polar o-phase (Pca21) Hf0.5Zr0.5O2 (010) film with 2 layers of metal ions and vacuum on both sides, clean slab, c as the polar axis, Hf layers alternating with Zr layers by r2SCAN+rVV10 (remark: not checked against measurements; it may have no barrier to the lower form; only metastable) => surface stress along the cell's 5.06 Å edge (positive if tensile) -3.79 N/m, surface stress perpendicular to the cell's 5.06 Å edge (positive if tensile) -0.11 N/m, magnitude of the shear surface stress along the cell's 5.06 Å edge 0.09 N/m